We ran DFT (PBEsol) on the band of the bend of OH bonded to Si (the 2nd highest in wavenumber of 3 such; one mode per cell) at the reacting site after the step O-H* + SiMe2(NMe2)2 → O-SiMe2(NMe2)* + HNMe2 on (101)-oriented alpha-cristobalite SiO₂ with 4.9 Q3 Si-OH surface sites per nm² (cell area 1.6 nm²) (remark: such values missed their lab check in r2SCAN+rVV10; the product may have lower forms) and found that its harmonic normal-mode frequency is 1070 cm-1.
We ran DFT (PBEsol) on the band of the scissor of GeH2 bonded to Ge and Si (mixed with the scissor of GeH2 bonded to Ge; one mode per cell) at the reacting site after the step Ge2H6(g) → Ge2H5* + H* (at neighbouring atoms of two dimers in one row (bare Si and bare Si)) on clean, 2×1-reconstructed (001) face of silicon (cell area 2.4 nm²) (remark: the product may have lower forms) and found that its harmonic normal-mode frequency is 805 cm-1.